polar orthorhombic ZrO2 (space group 29) with a cation-site Ti fraction of 6.25%, fully relaxed at zero stress, one Zr30Ti2O64 special quasirandom structure, uniform switching path that exchanges the polar and spacer layers; HSE06 on r²SCAN+rVV10 geometries (remark: not checked against measurements; the band's highest image may be no saddle; may be too low, as this method's own top may lie elsewhere; another path to the same state is lower); ΔEsw (switching barrier): 20.5 meV per formula unit
gas-phase dissociative ionization e⁻ + InEt2(hmds) → InEt(hmds)⁺ + C2H5 + 2 e⁻, hmds: bis(trimethylsilyl)amido; B2GP-PLYP-D3(BJ)//ωB97X-D3(BJ) (remark: not checked against measurements); thermodynamic threshold energy at 0 K: 8.00 eV
free pair of neutral argon and krypton atoms, most stable electronic state found, E = 0 for the dissociated atoms; scalar-relativistic Hartree-Fock (remark: the same calculation in r2SCAN missed its lab check on noble gases' repulsion below 80 eV); energy relative to the separated atoms at R = 0.2 Å: 11835.8 eV; energy relative to the separated atoms at R = 0.25 Å: 7241.8 eV; energy relative to the separated atoms at R = 0.3 Å: 4722.8 eV; energy relative to the separated atoms at R = 0.35 Å: 3264.3 eV; energy relative to the separated atoms at R = 0.4 Å: 2363.1 eV; energy relative to the separated atoms at R = 0.45 Å: 1723.3 eV
AlH(CH3) adsorbed on (110)-oriented, Al/Ni-terminated NiAl after prior adsorption of 7.5 Cl atoms per nm², simulation cell of 0.94 nm² in the surface plane; rev-vdW-DF2; net adsorbate charge (Bader partitioning of the electron density): 0.95 e; change in work function due to adsorption: 0.20 eV; maximum harmonic vibrational wavenumber of the adsorbate: 3030 cm⁻¹